First-principles data

Q: What does DFT-PBEsol give for Cl substituted at Co sites of the B20 CoSi(001)/bcc Ta(110) coincidence interface (area per solute 1.15 nm², surface cell ratio 6:15, relative rotation 1°, residual Ta strain 2.7% / -3.2%) (remark: not checked against measurements; an idealized interface, with no sites tried inside the Ta; the interface was relaxed in a higher electronic state; the solute relaxes over 1 Å off that site)?
A: The E_seg,min (from a substitutional site in bulk CoSi, negative if bound) is -3.98 eV.